[r2SCAN+SOC] PdIr₃Ca₂Ge₄ (P4̄m2), neutral palladium-on-calcium antisite, 30-atom simulation cell: electronic DOS in a window of about ±0.4 eV centered on the Fermi energy = 0.423 states/eV per atom
[DFT (PBEsol)] Pd₂La₂PAsO₂ (P4mm), neutral arsenic-on-phosphorus antisite, vs. pure elements, 32 atoms/cell: E_form = 0.19 eV